At the DFT-LDA level, polar orthorhombic HfO2 with Ce substituting for 6.25% of the cations ((111) film at 0% biaxial strain, one quasi-random Hf30Ce2O64 cell, single domain, axis 1 the long one and 3 along the polarization as counted from fluorite) (remark: not checked against measurements) shows a C11 of 413 GPa, a C22 of 410 GPa, a C33 of 395 GPa, a C23 of 143 GPa, a C13 of 136 GPa and a C12 of 170 GPa.